Computed values

## 4H-SiC (P63mc), Pt migration by the interstitial mechanism, path: the lowest for long-range travel within one plane, charge 0
GGA-PBEsol results
remark: not checked against measurements
lowest eigenvalue of the saddle-point elastic dipole tensor relative to the orientation-averaged ground state (positive for lattice expansion): -9.0 eV
intermediate principal component of the activation elastic dipole, saddle point minus orientation-averaged ground state (positive if it expands the crystal): 2.6 eV
maximum eigenvalue of the elastic dipole difference P$_{saddle}$ − ⟨P$_{gs}$⟩, with ⟨ ⟩ the average over orientations (positive = expansive): 11.8 eV